* orthorhombic ordered InAs0.25P0.75 (Amm2, No. 38): an independent-particle absorption spectrum (r2SCAN+rVV10, shifted to HSE06's gap) theoretical energy of the absorption threshold above the fundamental gap 0.07 eV
* Hf4ZrC4 (P-1): r2SCAN redness minus yellowness (a* − b*) -1.6
* rhombohedral Al6Ge5 (R-3c, No. 167), temperature: 300, mass of: Al, mass: 72.6: Boltzmann equation in r2SCAN, with Al's mass set to 72.6 off-diagonal share of the phonon thermal conductivity at 300 K from r2SCAN Boltzmann transport with one atomic species assigned a different mass 6.00 %, r2SCAN BTE 4ph share of heat-carrying phonon scattering at T = 300 K with mass substitution on one element 10.0 %, phonon mean free path at 50% cumulative lattice thermal conductivity at 300 K (BTE, r2SCAN, one element's mass changed) 143.3 nm, a-axis lattice thermal conductivity κ_lat at 300 K with mass substitution on one element (r2SCAN, phonon BTE) 4.06 W/m-K, b-direction κph at 300 K from the Peierls–Boltzmann equation at the r²SCAN level, with one element assigned a different atomic mass 4.06 W/m-K, κph ∥ c (300 K, phonon BTE, DFT-r2SCAN, modified mass for one element) 4.51 W/m-K
* monoclinic Sr3Al2As4 (C2/c, No. 15): AMSET without the carriers' screening of phonons (r2SCAN's bands fitted to HSE06's, with spin-orbit coupling) POP share of the total hole scattering rate at 600 K (pure crystal) 99 %, AMSET p-type PF_best/PF_worst at 600 K and the optimal doping for the best axis 4.7, maximum p-type power factor along the best axis at 600 K from AMSET 7.5 μW/(cm K²), AMSET electrical conductivity at 600 K for a hole concentration of 10¹⁹ cm⁻³ 33 S/cm, hole drift mobility μ computed using AMSET at a carrier density of 10¹⁹ cm⁻³ and 600 K 21 cm²/Vs
* orthorhombic Ti4GaC2 (Cmcm, No. 63), (130) slab: r2SCAN E_surf 2.0 J m-2
* B1 magnesium selenide: HSE06+D3 V/N 19 Å³ per atom
* 1:2 ordered perovskite barium zinc tantalate: TASK theoretical difference between the minimum direct gap and the fundamental gap with the TASK functional 0.17 eV
* Y2ZnS4 (Pnma): r2SCAN magnetic moment per atom 0.0 μ_B/atom